Computed values

(benzene)(1,3-cyclohexadiene)ruthenium adsorbed on bare RuAl(110), molecular adsorbate, areal density 1.00 nm⁻² | rev-vdW-DF2 (remark: partly dissociated, with a bond stretched by over 18%; at best metastable, as a reacted form is lower in r2SCAN+rVV10) | shortest bond from adsorbate Ru to surface Al 2.37 Å
Ru(EtCp)2 adsorbed on bare AlN(10-10), molecular adsorbate, areal density 0.59 nm⁻² | r²SCAN+rVV10 (remark: partly dissociated, with a bond stretched by over 18%) | shortest bond from adsorbate Ru to surface Al 2.63 Å | shortest bond from adsorbate C to surface N 1.47 Å | largest change in Ru-C bond length on adsorption 0.513 Å | largest change in C-H bond length on adsorption 0.119 Å | largest change in C-C bond length on adsorption 0.088 Å